Simulation summary

solid Sn(C17H31N2)Cl (C17H31N2 has SMILES CCCCC(=NC1CCCCC1)[N-]C1CCCCC1), molecular crystal, space group Cmc21, 2 formula units per primitive cell by rev-vdW-DF2 → average length of the Sn–Cl bonds 2.570 Å, average length of the Sn–N bonds 2.241 Å, shortest intermolecular d(Cl···C) 3.42 Å, smallest intermolecular H–H separation 2.27 Å, shortest intermolecular d(C···H) 2.84 Å, shortest intermolecular d(Sn···Cl) 3.22 Å
solid Sn(C10H22Se2)Cl4 (C10H22Se2 has SMILES CCCC[Se]CC[Se]CCCC), 2 formula units per primitive cell of the C2/c molecular crystal by rev-vdW-DF2 → average length of the Sn–Cl bonds 2.455 Å, average length of the Sn–Se bonds 2.779 Å, shortest intermolecular d(Cl···H) 2.71 Å, shortest intermolecular d(Cl···C) 3.47 Å, smallest intermolecular H–H separation 2.38 Å, shortest intermolecular d(Sn···C) 4.33 Å